When interstitial Re (Reᵢ) in diamond cubic elemental silicon (space group Fd3̄m, No. 227) (charge -1, spin 1, about Td symmetry, nucleus: Si with 4 Si at 2.35 to 2.36 Å, 4.49 Å from the atom with the most spin, mean of 12 alike) is calculated with HSE06 hybrid DFT (remark: sensitive to the k-mesh; the isotropic part lacks core polarization), the weakest principal silicon-29 hyperfine coupling is -11.9 MHz, the ²⁹Si principal hyperfine coupling constant (intermediate in magnitude) is -11.9 MHz and the largest-magnitude principal component of A(²⁹Si) is -12.5 MHz.